A Ga atom (bonded to 5 O at 1.85 to 2.12 Å) in amorphous Ga2O3 (a-Ga2O3) (defect-free, melt-quenched sample 1) was studied in r2SCAN with semicore states (remark: such values missed their lab check; a learned potential made the glass), where its C_Q (e²qQ/h) of ⁷¹Ga equals -24.0 MHz.
A Ga atom (bonded to 4 O; 2.68 Å from the defect) at interstitial H (charge -1; as H on metal; nearest metals In at 1.8 Å, In at 1.9 Å, Ga at 2.7 Å, Ga at 3.2 Å and In at 3.4 Å) in amorphous In-Ga-Zn oxide (In:Ga:Zn = 2:2:1) was studied in LAK on r2SCAN geometries (remark: such values missed their lab check; a learned potential made the glass; usually not the lowest form at this charge; the sign means little, as η is near 1), where its C_Q (e²qQ/h) of ⁷¹Ga equals 12.5 MHz.
A Ga atom (bonded to 5 O; 2.91 Å from the defect) at an O vacancy holding two H (charge +2; as one H on metal and a hydroxyl; the missing O was bonded to 2 In and 1 Zn; nearest metals In at 2.0 Å, In at 2.3 Å, Zn at 2.7 Å, Ga at 3.4 Å and Ga at 3.6 Å) in amorphous InGaZnO4 was studied in HSE06 on r2SCAN geometries (remark: such values missed their lab check; a learned potential made the glass; the structure isn't a minimum in HSE06), where its C_Q (e²qQ/h) of ⁷¹Ga equals 7.7 MHz.
A Ga atom (bonded to 5 O at 1.83 to 2.19 Å) in In-Ga-O in the amorphous phase (In:Ga at. ratio 1:2) (defect-free, melt-quenched sample 1) was studied in r2SCAN with semicore states (remark: such values missed their lab check; a learned potential made the glass), where its C_Q (e²qQ/h) of ⁷¹Ga equals 14.6 MHz.
A Ga atom (bonded to 4 O; 3.74 Å from the defect) (the lower in coupling of 2 such) at an O vacancy (charge 0; the missing O was bonded to 3 Ga; nearest metals Ga at 1.4 Å, Ga at 1.7 Å, Ga at 2.1 Å, Ga at 3.5 Å and Ga at 3.5 Å) in amorphous InGaZnO_x (In/Ga/Zn molar ratio 1/3/2) was studied in LAK on r2SCAN geometries (remark: such values missed their lab check; a learned potential made the glass; the sign means little, as η is near 1), where its C_Q (e²qQ/h) of ⁷¹Ga equals -21.4 MHz.
Within r2SCAN, a Ga atom (bonded to 5 O at 1.90 to 1.99 Å) in Ga-Zn-O in the amorphous phase (Ga:Zn at. ratio 2:1) (defect-free, melt-quenched sample 1) (remark: such values missed their lab check; a learned potential made the glass) is found to have a C_Q (e²qQ/h) of ⁷¹Ga of -14.3 MHz and a η_Q of 0.88.
A Ga atom (bonded to 4 O at 1.83 to 1.88 Å) in amorphous InGaZnO_x (In/Ga/Zn molar ratio 2/1/1) (defect-free, melt-quenched sample 3) was studied in r2SCAN with semicore states (remark: such values missed their lab check; a learned potential made the glass), where its C_Q (e²qQ/h) of ⁷¹Ga equals -14.8 MHz.
A Ga atom (bonded to 5 O; 2.82 Å from the defect) at interstitial H (charge -1; as H on metal; nearest metals Zn at 1.6 Å, Ga at 1.9 Å, Zn at 2.3 Å, Ga at 2.8 Å and Ga at 3.0 Å) in amorphous InGaZnO_x (In/Ga/Zn molar ratio 2/3/1) was studied in LAK on r2SCAN geometries (remark: such values missed their lab check; a learned potential made the glass; usually not the lowest form at this charge), where its C_Q (e²qQ/h) of ⁷¹Ga equals 10.8 MHz.
Within r2SCAN, a Ga atom (bonded to 4 O; 3.30 Å from the defect) at an O vacancy holding one H (charge +1; as H on metal; the missing O was bonded to 2 Ga and 1 Zn; nearest metals Ga at 1.9 Å, Ga at 2.0 Å, Ga at 3.2 Å, Ga at 3.3 Å and Zn at 3.5 Å) in Ga-Zn-O in the amorphous phase (Ga:Zn at. ratio 5:1) (remark: such values missed their lab check; a learned potential made the glass) is found to have a C_Q (e²qQ/h) of ⁷¹Ga of -16.6 MHz and a η_Q of 0.78.
Within LAK on r2SCAN geometries, a Ga atom (bonded to 4 O; 3.50 Å from the defect) at an O vacancy holding two H (charge +2; as one H on metal and a hydroxyl; the missing O was bonded to 2 In and 1 Ga; nearest metals Ga at 1.9 Å, In at 2.3 Å, In at 2.3 Å, Ga at 3.6 Å and In at 3.7 Å) in In-Ga-O in the amorphous phase (In:Ga at. ratio 1:1) (remark: such values missed their lab check; a learned potential made the glass) is found to have a C_Q (e²qQ/h) of ⁷¹Ga of -19.0 MHz.
A Ga atom (bonded to 4 O; 3.05 Å from the defect) at interstitial H (charge +1; as a hydroxyl; nearest metals Zn at 2.4 Å, In at 2.6 Å, In at 2.6 Å, Ga at 2.9 Å and Ga at 3.0 Å) in amorphous InGaZnO_x (In/Ga/Zn molar ratio 1/2/1) was studied in HSE06 on r2SCAN geometries (remark: such values missed their lab check; a learned potential made the glass), where its C_Q (e²qQ/h) of ⁷¹Ga equals 13.8 MHz.